substitutional Ti on the Si sublattice at the Σ5 (210)/[001] STGB in fluorite NiSi2, energetically preferred site, 1.30 nm² of boundary area per solute atom by r²SCAN => shortest Ti-Si distance from the solute 2.47 Å, shortest Ti-Ni distance from the solute 2.81 Å, Bader charge of the Ti solute 1.30 e, Voronoi volume of the Ti solute 13.9 Å³